| crystal | system | functional | remark | initial-state O 1s binding energy relative to the average for oxygen in the defect-free film [eV] | O 1s BE shift (initial state only, same atom, defective minus pristine) [eV] |
|---|---|---|---|---|---|
| amorphous InGaZnO4 of low density (5.53 g/cm³) | O atom (bonded to 2 In and 2 Zn; 2.67 Å from the defect) at an O vacancy holding two H (charge 0; as two H on metals; the missing O was bonded to 4 In; nearest metals In at 2.1 Å, In at 2.3 Å, In at 2.3 Å, In at 2.5 Å and Zn at 3.5 Å) | DFT-r2SCAN | not checked against measurements; a learned potential made the glass; the structure isn't a minimum in HSE06; with the core hole its sign may differ | 0.18 | -0.24 |